HSE06 predicts that a missing N atom adjacent to the H interstitial in β-silicon nitride (charge -1, spin 1/2, on the N site with 3 Si at a mean 1.74 Å, about C1 symmetry, nucleus: N with 3 Si at 1.71 to 1.77 Å, 3.91 Å from the atom with the most spin) (remark: this charge is never the stable one) has a ¹⁴N HFC principal value Aii (lowest in magnitude) of 22.5 MHz, an intermediate-magnitude principal value of the ¹⁴N hyperfine tensor of 22.7 MHz, a ¹⁴N hyperfine A-tensor eigenvalue with the largest absolute value of 28.3 MHz and a core-polarization contribution to the ¹⁴N isotropic hyperfine coupling constant of -1.33 MHz. HSE06 gives C on O's site next to N on O's site in alpha-quartz SiO2 in P3221 (charge 0, spin 1/2, about C1 symmetry, nucleus: N with 1 C at 1.45 Å and 2 Si at 1.75 to 1.76 Å, part of the defect, 1.45 Å from the atom with the most spin) a ¹⁴N HFC principal value Aii (lowest in magnitude) of -4.42 MHz, an intermediate-magnitude principal value of the ¹⁴N hyperfine tensor of -4.85 MHz, a ¹⁴N hyperfine A-tensor eigenvalue with the largest absolute value of 24.1 MHz and a core-polarization contribution to the ¹⁴N isotropic hyperfine coupling constant of -8.99 MHz. HSE06 predicts that Ga-site Mn in alpha-gallium(III) nitride (charge -1, spin 5/2, about C3v symmetry, nucleus: N with 3 Ga at 1.90 to 1.91 Å and 1 Mn at 2.07 Å, 2.07 Å from the atom with the most spin, mean of 3 alike) has a ¹⁴N HFC principal value Aii (lowest in magnitude) of 0.70 MHz, an intermediate-magnitude principal value of the ¹⁴N hyperfine tensor of 0.80 MHz, a ¹⁴N hyperfine A-tensor eigenvalue with the largest absolute value of 1.71 MHz and a core-polarization contribution to the ¹⁴N isotropic hyperfine coupling constant of -0.29 MHz. HSE06 predicts that Ge on Al's site in wurtzite AlN in P63mc (charge 0, spin 1/2, about Cs symmetry, nucleus: N with 3 Al at 1.86 to 1.90 Å and 1 Ge at 1.99 Å, 1.99 Å from the atom with the most spin, mean of 2 alike) (remark: this charge is never the stable one) has a ¹⁴N HFC principal value Aii (lowest in magnitude) of 73.7 MHz, an intermediate-magnitude principal value of the ¹⁴N hyperfine tensor of 73.8 MHz, a ¹⁴N hyperfine A-tensor eigenvalue with the largest absolute value of 93.9 MHz and a core-polarization contribution to the ¹⁴N isotropic hyperfine coupling constant of -5.43 MHz. HSE06 gives a nitrogen–silicon divacancy in Si2N2O (disilicon dinitride oxide) in #36 (charge 0, spin 1/2, about C1 symmetry, nucleus: N with 2 Si at 1.71 to 1.72 Å, with the most spin) a ¹⁴N HFC principal value Aii (lowest in magnitude) of -14.3 MHz, an intermediate-magnitude principal value of the ¹⁴N hyperfine tensor of -15.0 MHz, a ¹⁴N hyperfine A-tensor eigenvalue with the largest absolute value of 103 MHz and a core-polarization contribution to the ¹⁴N isotropic hyperfine coupling constant of -38.7 MHz. HSE06 gives O-site N adjacent to a missing In atom in InGaZnO4 (IGZO) in #10 (Ga and Zn ordered in rows, charge 0, spin 1, on the In site with 6 O at a mean 2.19 Å and the O site with 1 Ga and 3 In at a mean 2.15 Å, about C1 symmetry, nucleus: N with 1 O at 1.23 Å, 1 Zn at 2.13 Å and 2 In at 2.36 to 2.45 Å, part of the defect and with the most spin) a ¹⁴N HFC principal value Aii (lowest in magnitude) of -13.5 MHz, an intermediate-magnitude principal value of the ¹⁴N hyperfine tensor of 19.2 MHz, a ¹⁴N hyperfine A-tensor eigenvalue with the largest absolute value of 23.9 MHz and a core-polarization contribution to the ¹⁴N isotropic hyperfine coupling constant of -22.4 MHz. HSE06 predicts that the C interstitial adjacent to the N interstitial in diamond cubic silicon (charge 0, spin 1/2, about Cs symmetry, nucleus: N with 3 Si at 1.72 to 1.77 Å, part of the defect, 2.56 Å from the atom with the most spin) has a ¹⁴N HFC principal value Aii (lowest in magnitude) of -0.64 MHz, an intermediate-magnitude principal value of the ¹⁴N hyperfine tensor of -1.07 MHz, a ¹⁴N hyperfine A-tensor eigenvalue with the largest absolute value of -1.44 MHz and a core-polarization contribution to the ¹⁴N isotropic hyperfine coupling constant of 0.22 MHz. HSE06 gives a missing N atom in h-boron nitride in #194 (at the measured lattice, charge 0, spin 1/2, about Cs symmetry, nucleus: N with 3 B at 1.44 to 1.45 Å, 3.12 Å from the atom with the most spin) a ¹⁴N HFC principal value Aii (lowest in magnitude) of 2.48 MHz, an intermediate-magnitude principal value of the ¹⁴N hyperfine tensor of 2.49 MHz, a ¹⁴N hyperfine A-tensor eigenvalue with the largest absolute value of 4.80 MHz and a core-polarization contribution to the ¹⁴N isotropic hyperfine coupling constant of -0.61 MHz.